Simulation summary

| Formula | Symmetry | Functional | Remark | Mixing enthalpy with respect to Fm-3m MgO and Fm-3m MgSe [meV per atom] |
|---|---|---|---|---|
| Mg4SeO3 | Pm-3m | r²SCAN | doubtful: the cell and its end members may not have kept one structure | 555.7 |